Computed values

| formula | symmetry | system | lab value | functional | remark | result |
|---|---|---|---|---|---|---|
| TaV2Si6 | C222 | at 7.5 GPa | - | GGA-PBEsol | - | V/N 13 Å^3/atom |
| Ni3B2 | Immm | - | - | GGA-PBEsol | - | V/N 8 Å^3/atom |
| O | P41212 | pressure: 4 GPa | - | LC-ωPBE | - | net magnetic moment μ 1.0 Bohr magnetons per atom |
| CSe2 | P42/mnm | +1.5% shear strain between [110] and [001] | - | r²SCAN+D3(BJ) | - | E(ε) − E(0) 0.085 meV per atom; shear stress component 0.054 GPa |
| WPtGe | Pnma | - | - | GGA-PBEsol | - | density of states N(E) averaged over approximately EF ± 0.4 eV 0.639 states/eV per atom; VRH shear modulus G 67.04 GPa; aggregate Young's modulus Y (VRH) 184.5 GPa; VRH Poisson's ratio 0.376; polycrystalline P-wave velocity 4.501 km/s; shear sound speed (polycrystalline) 2.007 km/s |
| Sc2MnCuCd4 | Amm2 | - | - | r²SCAN | - | net magnetic moment μ 0.4 Bohr magnetons per atom |
| ScB4N5 | I-4 | - | - | r²SCAN | - | elastic tensor component C13 207.5 GPa; elastic tensor component C33 528.6 GPa; elastic tensor component C44 170.4 GPa; VRH Poisson's ratio 0.285; polycrystalline P-wave velocity 11.72 km/s; shear sound speed (polycrystalline) 6.422 km/s |
| Cr2Ir2C | R-3m | - | - | MACE-MPA-0 (machine-learned potential) | - | enthalpy of formation -0.2 eV/atom |
| Y4TiP5 | I4/m | - | - | r²SCAN | - | density of states N(E) averaged over approximately EF ± 0.2 eV 0.281 states/eV per atom |
| rock-salt LuBi | Fm-3m | -1% uniaxial strain along [001] | - | GGA-PBEsol | - | lowest Γ-point phonon frequency excluding acoustic modes (imaginary reported as negative) 119.3 cm-1 |
| CsMgIrCl6 | P312 | - | - | HSEsol | doubtful | hole effective mass (harmonic mean over directions) 3.133 m0 |
| WTe2 | P-6m2 | (0001) plane strained biaxially by -1.5%, remaining dimensions unchanged | WTe2 (1T', 6-layer polytype): band gap 0.06 eV (quantum spin Hall monolayer on bilayer graphene/6H-SiC, ARPES) | r²SCAN | - | calculated bandgap energy 1.0 eV |
| Mn3Si4 | I4/mmm | ferromagnetic (110) planes stacked antiferromagnetically | - | r²SCAN | - | density of states N(E) averaged over approximately EF ± 0.4 eV 0.454 states/eV per atom |
| CeCoNiAs2 | P4/nmm | -3.6% uniaxial strain along [110] | - | r²SCAN | - | mean strain normal to the load axis 1.274 % |
| Mn2PtPdNi2 | P4/mmm | at 6 GPa | - | GGA-PBEsol | - | V/N 13 Å^3/atom |
| MnSnNi6 | P4/mmm | - | - | SOGGA | - | R at 589 nm 65.55 %; optical constant n at 589 nm 2.715; imaginary part of the refractive index at 589 nm 4.209; optical constant n at 193 nm 1.341; imaginary part of the refractive index at 193 nm 1.980 |